We ran DFT (r2SCAN) on fcc Ir symmetric tilt Σ5 (310)/[001] GB with Mn solute (substituting for Ir 2.9 Å from the boundary plane, one solute atom per 0.94 nm²) (remark: this method missed its lab check) and found that its solute segregation energy, referenced to a substitutional site in bulk Ir (negative values favour segregation) is 0.00 eV.